Simulation summary

a-InGaZnO (In:Ga:Zn = 2:2:1), Ga atom (bonded to 4 O; 2.99 Å from the defect) at interstitial H (charge -1; as a hydroxyl; nearest metals Zn at 2.5 Å, Ga at 2.5 Å, In at 2.7 Å, Ga at 2.8 Å and Ga at 2.8 Å)
functional: DFT-r2SCAN
remark: such values missed their lab check; a learned potential made the glass; metals trap two of the electrons, and in HSE06 such forms are almost never as stable as charge +1
quadrupole coupling C_Q of ⁷¹Ga: -13.0 MHz
field-gradient asymmetry η: 0.37